According to PBEsol on HSE06 geometries, a Si vacancy (charge -2; 3.4 Å into the Si from the interface; nearest its centre are Si at 1.2 Å, Si at 2.1 Å and Si at 2.1 Å) in a stack of pseudomorphic Si0.5Ge0.5/Si(001) (remark: atoms' shifts narrowly missed their lab check; one small model of the interface) has a change in initial-state Si 2p binding energy caused by the defect at one atom 1.2 Å from its centre of 0.44 eV, a mean defect-induced chemical shift of the silicon 2p binding energy (initial state, 2 atoms, lower-valued of 2 environments at 2.1 Å from the defect centre) of -0.57 eV, a defect-induced initial-state Si 2p binding-energy shift for one atom 2.1 Å from the defect center (higher-valued of 2 site types at that distance) of -0.50 eV, a mean defect-induced chemical shift of the silicon 2p binding energy (initial state, 2 atoms, lower-valued of 2 environments at 3.5 Å from the defect centre) of -0.54 eV, a defect-induced initial-state Si 2p binding-energy shift for one atom 3.5 Å from the defect center (higher-valued of 2 site types at that distance) of -0.49 eV and a defect-induced initial-state Si 2p binding-energy shift averaged over 2 atoms 3.6 Å from the defect center of -0.27 eV.
According to PBEsol on HSE06 geometries, a Si dangling bond (backed by three N) (charge 0; spin moment 1 μB; 1.0 Å into the amorphous Si3N4 from the interface at the N face (000-1) of GaN; nearest its centre are Si at 0.0 Å, N at 1.8 Å and N at 1.8 Å) in a stack of Si3N4 on the polar faces of GaN (remark: atoms' shifts narrowly missed their lab check; one small model of the interface) has a change in initial-state Si 2p binding energy caused by the defect at one atom 0.0 Å from its centre of 0.15 eV, a defect-induced initial-state N 1s binding-energy shift averaged over 3 atoms 1.8 Å from the defect center of 0.07 eV, a change in initial-state Si 2p binding energy caused by the defect at one atom 2.7 Å from its centre of 0.03 eV, a change in initial-state N 1s binding energy caused by the defect at one atom 2.7 Å from its centre of 0.09 eV, a change in initial-state Si 2p binding energy caused by the defect at one atom 2.9 Å from its centre of 0.02 eV and a change in initial-state Ga 2p binding energy caused by the defect at one atom 3.0 Å from its centre of 0.02 eV.
According to PBEsol on HSE06 geometries, a Si dangling bond (backed by three O) with Sb in place of the Si (charge 0; 3.0 Å into the amorphous SiO2 from the interface; nearest its centre are Sb at 0.0 Å, O at 1.9 Å and O at 1.9 Å) in a stack of SiO2 on Si(001) (remark: atoms' shifts narrowly missed their lab check; one small model of the interface) has a change in initial-state Si 2p binding energy caused by the defect at one atom 3.5 Å from its centre of -0.22 eV, a defect-induced O 1s BE shift without final-state effects (one atom 3.6 Å from the defect center, lower signed value of the 2 site types there) of -0.05 eV, a defect-induced initial-state O 1s binding-energy shift for one atom 3.6 Å from the defect center (higher-valued of 2 site types at that distance) of 0.07 eV, a defect-induced initial-state O 1s binding-energy shift averaged over 2 atoms 3.7 Å from the defect center of 0.07 eV, a change in initial-state Si 2p binding energy caused by the defect at one atom 3.8 Å from its centre of 0.02 eV and a change in initial-state O 1s binding energy caused by the defect at one atom 3.8 Å from its centre of -0.12 eV.
According to PBEsol on HSE06 geometries, interstitial O (charge -2; 0.8 Å into the amorphous SiO2 from the interface; nearest its centre are O at 0.0 Å, Si at 1.6 Å and Si at 1.7 Å) in a stack of SiO2 on Si3N4 (remark: atoms' shifts narrowly missed their lab check; one small model of the interface; atoms move off their sites) has a change in initial-state Si 2p binding energy caused by the defect at one atom 1.6 Å from its centre of -1.42 eV, a change in initial-state Si 2p binding energy caused by the defect at one atom 1.7 Å from its centre of -1.77 eV, a defect-induced O 1s BE shift without final-state effects (one atom 2.4 Å from the defect center, lower signed value of the 2 site types there) of -2.88 eV, a defect-induced initial-state O 1s binding-energy shift for one atom 2.4 Å from the defect center (higher-valued of 2 site types at that distance) of -2.45 eV, a change in initial-state O 1s binding energy caused by the defect at one atom 2.5 Å from its centre of -1.26 eV and a change in initial-state O 1s binding energy caused by the defect at one atom 2.6 Å from its centre of -1.05 eV.